amorphous In-Ga-Zn oxide (In:Ga:Zn = 1:3:6), Zn atom (bonded to 4 O; 3.34 Å from the defect) at an O vacancy with one H 3.6 Å away (charge -1; as H on metal; the missing O was bonded to 4 Zn; the metals nearest to the vacant site are Zn at 1.6 Å, In at 1.6 Å, Zn at 1.9 Å, Zn at 3.3 Å and Zn at 3.5 Å) / LAK on r²SCAN geometries (remark: such values missed their lab check; a learned potential made the glass; metals trap two of the electrons, and in HSE06 such forms are almost never as stable as charge +1) / quadrupole coupling C_Q of ⁶⁷Zn: 28.7 MHz
gallium zinc oxide (amorphous, 1 Ga per 2 Zn), Zn atom (bonded to 4 O; 3.81 Å from the defect) at an O vacancy holding one H (charge -1; as H on metal; the missing O was bonded to 4 Zn; nearest metals Zn at 1.8 Å, Zn at 1.8 Å, Zn at 2.0 Å, Zn at 2.2 Å and Ga at 3.1 Å) / HSE06 on r²SCAN geometries (remark: such values missed their lab check; a learned potential made the glass; it may ionize in a larger cell; metals trap two of the electrons, and in HSE06 such forms are almost never as stable as charge +1) / quadrupole coupling C_Q of ⁶⁷Zn: -4.4 MHz
gallium zinc oxide (amorphous, 1 Ga per 5 Zn), Zn atom (bonded to 4 O; 3.91 Å from the defect) (the higher in coupling of 2 such) at an O vacancy holding two H (charge +2; as one H on metal and a hydroxyl; the missing O was bonded to 4 Zn; nearest metals Zn at 1.9 Å, Zn at 2.0 Å, Zn at 2.4 Å, Zn at 2.7 Å and Zn at 3.5 Å) / r2SCAN (remark: such values missed their lab check; a learned potential made the glass) / quadrupole coupling C_Q of ⁶⁷Zn: 33.0 MHz / field-gradient asymmetry η: 0.68
a-InGaZnO4 (cooling rate 270 K/ps), Zn atom (with a share of the trapped electrons; neighbours O at 1.98, 2.17 and 2.20 Å; nearest metal In at 2.58 Å; 1.57 Å from the defect) at an O vacancy with one H 3.0 Å away (charge -1; as H on metal; the missing O was bonded to 1 In, 1 Ga and 1 Zn; the metals nearest to the vacant site are Zn at 1.6 Å, In at 2.0 Å, Ga at 2.5 Å, Zn at 3.1 Å and Zn at 3.5 Å) / HSE06 on r²SCAN geometries (remark: such values missed their lab check; a learned potential made the glass; it may ionize in a larger cell; metals trap two of the electrons, and in HSE06 such forms are almost never as stable as charge +1; includes a lasting rearrangement of the glass) / quadrupole coupling C_Q of ⁶⁷Zn: -26.9 MHz / field-gradient asymmetry η: 0.50
a-InGaZnO (In:Ga:Zn = 2:1:3), Zn atom (neighbours O at 1.89, 1.91 and 1.99 Å; H at 1.81 Å; nearest metal Ga at 2.96 Å; 1.8 Å from the defect) at an O vacancy holding one H (charge +1; as H on metal; the missing O was bonded to 2 In and 2 Zn; nearest metals Zn at 2.0 Å, In at 2.1 Å, In at 2.4 Å, Zn at 2.5 Å and Zn at 3.5 Å) / LAK on r²SCAN geometries (remark: such values missed their lab check; a learned potential made the glass) / quadrupole coupling C_Q of ⁶⁷Zn: 29.4 MHz / field-gradient asymmetry η: 0.82
indium zinc oxide (amorphous, 1 In per 5 Zn), Zn atom (bonded to 4 O; to 3 O without the defect; 2.37 Å from the defect) at interstitial H (charge -1; as a hydroxyl; nearest metals Zn at 2.2 Å, Zn at 2.3 Å, Zn at 2.4 Å, Zn at 2.4 Å and Zn at 2.5 Å) / LAK on r²SCAN geometries (remark: such values missed their lab check; a learned potential made the glass; metals trap two of the electrons, and in HSE06 such forms are almost never as stable as charge +1; includes a lasting rearrangement of the glass) / quadrupole coupling C_Q of ⁶⁷Zn: 30.4 MHz
a-InGaZnO (In:Ga:Zn = 3:2:1), Zn atom (bonded to 5 O at 1.99 to 2.21 Å), defect-free quenched configuration #8 / LAK on r²SCAN geometries (remark: such values missed their lab check; a learned potential made the glass) / quadrupole coupling C_Q of ⁶⁷Zn: 11.1 MHz
gallium zinc oxide (amorphous, 1 Ga per 1 Zn), Zn atom (with a share of the trapped electrons; neighbours O at 1.85 and 2.33 Å; nearest metal Ga at 2.40 Å; 2.17 Å from the defect) at an O vacancy holding one H (charge -1; as H on metal; the missing O was bonded to 2 Ga and 1 Zn; nearest metals Ga at 1.7 Å, Ga at 2.0 Å, Zn at 2.2 Å, Ga at 3.6 Å and Ga at 3.6 Å) / LAK on r²SCAN geometries (remark: such values missed their lab check; a learned potential made the glass; metals trap two of the electrons) / quadrupole coupling C_Q of ⁶⁷Zn: -54.0 MHz / field-gradient asymmetry η: 0.42
indium zinc oxide (amorphous, 1 In per 2 Zn), Zn atom (with a share of the trapped electrons; neighbours O at 1.95, 1.99 and 2.08 Å; nearest metal Zn at 2.48 Å; 1.68 Å from the defect) at an O vacancy (charge 0; the missing O was bonded to 4 Zn; nearest metals Zn at 1.6 Å, Zn at 1.7 Å, Zn at 1.8 Å, Zn at 2.4 Å and Zn at 3.4 Å) / HSE06 on r²SCAN geometries (remark: such values missed their lab check; a learned potential made the glass; the sign means little, as η is near 1) / quadrupole coupling C_Q of ⁶⁷Zn: 17.1 MHz / field-gradient asymmetry η: 0.95
indium zinc oxide (amorphous, 1 In per 3 Zn), Zn atom (bonded to 4 O; 3.08 Å from the defect) at an O vacancy with one H 2.5 Å away (charge -1; as H on metal; the missing O was bonded to 1 In and 3 Zn; the metals nearest to the vacant site are Zn at 1.5 Å, Zn at 1.7 Å, In at 2.1 Å, Zn at 2.1 Å and Zn at 3.1 Å) / HSE06 on r²SCAN geometries (remark: such values missed their lab check; a learned potential made the glass; it may ionize in a larger cell; metals trap two of the electrons, and in HSE06 such forms are almost never as stable as charge +1) / quadrupole coupling C_Q of ⁶⁷Zn: -16.8 MHz
a-InGaZnO (In:Ga:Zn = 2:1:2), Zn atom (bonded to 4 O; 3.85 Å from the defect) at an O vacancy (charge 0; the missing O was bonded to 2 In and 1 Ga; nearest metals In at 1.5 Å, In at 2.0 Å, Ga at 2.1 Å, Ga at 3.2 Å and Zn at 3.4 Å) / LAK on r²SCAN geometries (remark: such values missed their lab check; a learned potential made the glass) / quadrupole coupling C_Q of ⁶⁷Zn: 28.0 MHz
amorphous In-Ga-Zn oxide (In:Ga:Zn = 1:3:2), Zn atom (bonded to 4 O; 3.76 Å from the defect) at interstitial H (charge -1; as H on metal; nearest metals Zn at 1.8 Å, In at 2.0 Å, Zn at 2.0 Å, Ga at 3.1 Å and Zn at 3.6 Å) / HSE06 on r²SCAN geometries (remark: such values missed their lab check; a learned potential made the glass; usually not the lowest form at this charge; includes a lasting rearrangement of the glass) / quadrupole coupling C_Q of ⁶⁷Zn: 14.5 MHz
gallium zinc oxide (amorphous, 2 Ga per 1 Zn), Zn atom (bonded to 3 O and 1 H; to 3 O without the defect; 1.73 Å from the defect) at interstitial H (charge -1; as H on metal; nearest metals Zn at 1.7 Å, Zn at 1.7 Å, Ga at 2.5 Å, Ga at 3.1 Å and Ga at 3.3 Å) / HSE06 on r²SCAN geometries (remark: such values missed their lab check; a learned potential made the glass; usually not the lowest form at this charge; includes a lasting rearrangement of the glass) / quadrupole coupling C_Q of ⁶⁷Zn: 21.2 MHz
indium zinc oxide (amorphous, 5 In per 1 Zn), Zn atom (bonded to 5 O; 2.66 Å from the defect) at interstitial H (charge +1; as a hydroxyl; nearest metals Zn at 2.4 Å, In at 2.6 Å, Zn at 2.7 Å, In at 2.7 Å and In at 2.8 Å) / r2SCAN (remark: such values missed their lab check; a learned potential made the glass) / quadrupole coupling C_Q of ⁶⁷Zn: -13.1 MHz / field-gradient asymmetry η: 0.71
a-InGaZnO (In:Ga:Zn = 3:1:1), Zn atom (bonded to 4 O at 1.89 to 2.09 Å), defect-free quenched configuration #6 / r²SCAN with semicore states (remark: such values missed their lab check; a learned potential made the glass) / quadrupole coupling C_Q of ⁶⁷Zn: -25.6 MHz
amorphous In-Ga-Zn oxide (In:Ga:Zn = 4:1:1), Zn atom (bonded to 4 O; 2.71 Å from the defect) at interstitial H (charge +1; as a hydroxyl; nearest metals In at 2.7 Å, Zn at 2.7 Å, Zn at 2.8 Å, In at 2.8 Å and In at 2.9 Å) / LAK on r²SCAN geometries (remark: such values missed their lab check; a learned potential made the glass) / quadrupole coupling C_Q of ⁶⁷Zn: -27.0 MHz
a-InGaZnO (In:Ga:Zn = 1:1:4), Zn atom (bonded to 4 O; 3.89 Å from the defect) (the lower in coupling of 2 such) at an O vacancy with one H 4.2 Å away (charge -1; as H on metal; the missing O was bonded to 1 In and 3 Zn; the metals nearest to the vacant site are Ga at 1.5 Å, In at 1.8 Å, Zn at 2.5 Å, Zn at 2.6 Å and Zn at 3.3 Å) / r2SCAN (remark: such values missed their lab check; a learned potential made the glass; metals trap two of the electrons, and in HSE06 such forms are almost never as stable as charge +1) / quadrupole coupling C_Q of ⁶⁷Zn: -22.7 MHz / field-gradient asymmetry η: 0.83
amorphous Ga-Zn oxide (Ga:Zn = 5:1), Zn atom (bonded to 4 O; 3.50 Å from the defect) at interstitial H (charge -1; as H on metal; nearest metals Ga at 1.5 Å, Ga at 2.7 Å, Ga at 2.8 Å, Ga at 3.2 Å and Zn at 3.4 Å) / HSE06 on r²SCAN geometries (remark: such values missed their lab check; a learned potential made the glass; usually not the lowest form at this charge; the sign means little, as η is near 1) / quadrupole coupling C_Q of ⁶⁷Zn: -20.1 MHz